* CoNi2Ge3 (P63/mmc): r²SCAN mass density 8.00 g/cm^3, E_coh per atom 4.43 eV atom⁻¹, DOS(EF) 0.51 per eV per atom
* KBaPtSb (Ama2, #40): GGA-PBEsol E_form -0.64 eV atom⁻¹
* Ba2NiF6 (I4/mmm): r2SCAN+rVV10 mass density 5.67 g/cm^3, E_compound − E_competing phases -12 meV/atom, E_coh per atom 5.24 eV atom⁻¹
* KN3 (potassium azide) (R-3m, #166): HSE theoretical direct gap Eg^dir 6.07 eV
* Na2US3 (C2/m, #12): r2SCAN+rVV10 E_form -1.69 eV atom⁻¹
* In2WO6 (P21212, #18): r²SCAN magnetic moment 0.00 μB per atom
* Mg2SiS4 (Pna21, #33): r²SCAN mass density 2.13 g/cm^3, E_compound − E_competing phases 88 meV/atom, E_coh per atom 4.08 eV atom⁻¹
* PbTcO3 (Imma, #74): GGA-PBEsol average volume per atom 12.3 Å3/atom
* PbPoS3 (Pnma, #62): r2SCAN+rVV10 average volume per atom 26.0 Å3/atom
* Fe3Co (P4/mmm): r²SCAN average volume per atom 11.5 Å3/atom
* La2YWN5 (Fmmm, #69): r2SCAN+rVV10 E_form -1.51 eV atom⁻¹
* LaEuAlO4 (I4mm, #107): r²SCAN average volume per atom 12.5 Å3/atom
* RuSi2P4 (Cm, #8): r²SCAN magnetic moment 0.00 μB per atom
* Ni4BP (Pmc21, #26): r²SCAN mass density 7.86 g/cm^3, E_compound − E_competing phases 27 meV/atom, E_coh per atom 5.10 eV atom⁻¹, DOS(EF) 0.24 per eV per atom
* Li6MgMoO6F2 (Fm-3m, #225): r²SCAN (remark: without LO-TO splitting) highest Γ-point phonon frequency 782 cm^-1
* Y2Cr3O12 (yttrium chromate(VI)) (R3, #146): r2SCAN+U mass density 3.16 g/cm^3
* KPd2P2 (I4/mmm), no spin: r²SCAN bulk modulus B 35 GPa
* RhSb2 (rhodium diantimonide) (Pnnm, #58): GGA-PBE magnetic moment 0.00 μB per atom
* Y13Ni6 (Im-3, #204): r²SCAN magnetic moment 0.10 μB per atom
* Y5Rh3 (P63/mcm): GGA-PBE E_form -0.68 eV atom⁻¹
* Sr2HoWO6 (C2/m): r2SCAN+U (remark: 4f moments left out) maximum atomic magnetic moment μ_max 0.42 μ_B, net magnetization 0.00 T, ferromagnetic stabilization energy relative to the lowest competing magnetic order -15 meV per magnetic atom
* Fe3O4 (triiron tetraoxide) (I41/amd, #141): r2SCAN+U maximum atomic magnetic moment μ_max 4.00 μ_B, net magnetization 0.91 T, ferromagnetic stabilization energy relative to the lowest competing magnetic order -102 meV per magnetic atom [expt.: Fe3O4 (Fd-3m): ordered moment = 3.7 μB (powder, for Fe, 298 K, B (octahedral) site, room temperature uncertain), saturation magnetisation = 0.603 T (bulk value)]
* NaCuMn3Se4 (Cm): r²SCAN theoretical band gap Eg 1.39 eV
* Li4Ga3H12(BH4) (Cm): r²SCAN mass density 1.75 g/cm^3, E_compound − E_competing phases 22 meV/atom, E_coh per atom 2.63 eV atom⁻¹